orthorhombic W<sub>3</sub>MoO<sub>12</sub> (space group Pmm2), biaxial ε<sub>∥</sub> = -1.6%, (001) plane
functional: PET-MAD-S 1.6 (machine-learned potential)
average volume per atom: 13.8 Å^3/atom

ScCu2GaO4 (space group P-3m1), -3% biaxial strain in the (0001) plane
functional: GGA-PBEsol
remark: doubtful
hole effective mass (harmonic mean over directions): 0.906 mₑ